DFT results

With ωB97X-D3(BJ), we obtain for gaseous Co(CO)2(NO)(PMe3)⁻ (doublet, anion of: dicarbonyl(nitrosyl)(trimethylphosphine)cobalt) a widest C–Co–N angle of 125 degrees, a min ∠C-Co-P of 99 degrees, a widest C–Co–P angle of 112 degrees and a bond angle ∠(N–Co–P) of 97 degrees.